With r2SCAN+D3(BJ)+SOC, we obtain for In_{Zn} in Ca3Zn2As4 [#12] (1-in-8 replacement) (remark: doubtful: it includes the strain energy of another functional's geometry) an energy of substitution of 0.4 eV.
Calculations on S_{P} in InGa3PAs3 [#156] (1-in-4 replacement) with LDA (remark: doubtful: it includes the strain energy of another functional's geometry) yield an energy of substitution of 0.0 eV.